DFT results

Formula, Symmetry, Case, Theory, Remark, Result
CaMg2Pt9, R-3m, -, HISS, -, "near-Fermi-level density of states (DOS, window half-width ≈ 0.4 eV) 0.453 states/eV per atom"
cubic NbFe4Rh, F-43m, "Nb-site Mo, sublattice concentration 1/4", DFT-PBEsol, doubtful, "near-Fermi-level density of states (DOS, window half-width ≈ 0.4 eV) 1.131 states/eV per atom; spin polarisation of the electronic states near the Fermi level 3.71 %; M_tot per cell 24.34 μ_B; largest local spin magnetic moment μ_spin 1.661 μ_B"
monoclinic PdNb2TeSe5, Cm, -, DFT (r2SCAN), -, "near-Fermi-level density of states (DOS, window half-width ≈ 0.4 eV) 0.182 states/eV per atom"
monoclinic W4Mo3, C2/m, -, DFT (r2SCAN), -, "near-Fermi-level density of states (DOS, window half-width ≈ 0.4 eV) 0.497 states/eV per atom"
tetragonal Mn3N2, I4/mmm, "N-site Se, sublattice concentration 1/16", DFT (r2SCAN), -, "near-Fermi-level density of states (DOS, window half-width ≈ 0.4 eV) 0.298 states/eV per atom; spin polarisation of the electronic states near the Fermi level 1.14 %; M_tot per cell 0.437 μ_B; largest local spin magnetic moment μ_spin 3.870 μ_B"
trigonal Hf6GeAs2, P31m, -, DFT (LDA), -, "near-Fermi-level density of states (DOS, window half-width ≈ 0.4 eV) 0.466 states/eV per atom"
L10 CoPt, P4/mmm, "Cd substituting for Co, 1 in 16", DFT-PBEsol, -, "near-Fermi-level density of states (DOS, window half-width ≈ 0.4 eV) 1.120 states/eV per atom; spin polarisation of the electronic states near the Fermi level -56.80 %; M_tot per cell 33.68 μ_B; largest local spin magnetic moment μ_spin 1.917 μ_B"
tetragonal Ca2PdZn4Si3, P-4m2, -, hybrid DFT (HSE06), -, "near-Fermi-level density of states (DOS, window half-width ≈ 0.4 eV) 0.251 states/eV per atom"
Fe3Pt2Ni3, P4mm, "neutral H interstitial, 32-atom cell", DFT (r2SCAN), -, "near-Fermi-level density of states (DOS, window half-width ≈ 0.4 eV) 0.672 states/eV per atom; spin polarisation of the electronic states near the Fermi level -58.54 %; M_tot per cell 48.52 μ_B; largest local spin magnetic moment μ_spin 3.259 μ_B"
orthorhombic Pt7Ag5, Pmm2, "neutral Pt vacancy (site 2 of 5), calculated in a cell of 36 atoms", OFR2, -, "near-Fermi-level density of states (DOS, window half-width ≈ 0.4 eV) 0.727 states/eV per atom"
Cr3Si-type Nb3Pt, -, -, AM05, "doubtful: the average over energy may be far from the value at the Fermi level itself, and can even change the other way", "near-Fermi-level density of states (DOS, window half-width ≈ 0.4 eV) 1.111 states/eV per atom"
rhombohedral Pt2AgSn4, R-3m, -, DFT (LDA), -, "near-Fermi-level density of states (DOS, window half-width ≈ 0.4 eV) 0.360 states/eV per atom"